{"compound": "La2CuSn3", "space_group": "Fmmm", "method": "r2SCAN meta-GGA", "La 5d contribution to N(EF) in states per eV per La atom": 0.69, "La 4f contribution to N(EF) in states per eV per La atom": 0.062, "Cu 3d contribution to N(EF) in states per eV per Cu atom": 0.066, "Sn 5s contribution to N(EF) in states per eV per Sn atom": 0.021, "Sn 5p contribution to N(EF) in states per eV per Sn atom": 0.13}